Calculated properties

We ran r2SCAN meta-GGA on SnRuFeHf [F-43m] and found that its average Hf Bader charge is 1.52 e, its average Fe Bader charge is -0.41 e, its average Ru Bader charge is -1.25 e and its average Sn Bader charge is 0.14 e.